Computed values

| Compound | Symmetry | Case | Method | Result |
|---|---|---|---|---|
| cubic LiScNiSi | F-43m | - | PBE | crystallographic density Dx 4.32 g/cm^3; cohesive energy Ec 4.40 eV/atom |
| monoclinic RbV2O4 | C2/m | - | PBE | mean atomic volume 14.3 Å3/atom |
| orthorhombic Eu2CoRhN2 | Pmmm | U: 5, valence: 2 | r2SCAN+U, with Eu²⁺ and U = 5 eV | r2SCAN+U energy of the highest occupied 4f state -0.7 eV; energy position of the first unoccupied 4f state from r²SCAN+U 9.3 eV |
| tetragonal ThPtGe | I41md | - | r²SCAN | crystallographic density Dx 12.51 g/cm^3; cohesive energy Ec 6.34 eV/atom; density of states at the Fermi level 0.671 per eV per atom |
| monoclinic Lu4B2O9 | P21/c | - | PBE0 | mean atomic volume 11.4 Å3/atom |
| Li4TiS4 | C2 | - | HSE06 | calculated minimum direct band gap 3.62 eV |
| LuSeF | P63/mmc | - | r²SCAN | mean atomic volume 20.2 Å3/atom |
| orthorhombic Mg2Ag | Pnma | - | PBE | shear modulus G 20 GPa; elastic modulus 54 GPa |
| NiRhF6 | R-3 | - | r²SCAN | crystallographic density Dx 4.87 g/cm^3; energy relative to competing phases -55 meV per atom; cohesive energy Ec 3.86 eV/atom |
| trigonal RbCu3O2 | P-3m1 | - | PBE | calculated minimum direct band gap 1.38 eV |
| rhombohedral rhodium trioxide | R-3c | - | r²SCAN | net magnetic moment μ 0.00 Bohr magnetons per atom |
| monoclinic Ba6NiZn3 | C2/m | - | r²SCAN | crystallographic density Dx 4.37 g/cm^3; energy relative to competing phases 67 meV per atom; cohesive energy Ec 2.20 eV/atom; density of states at the Fermi level 0.79 per eV per atom |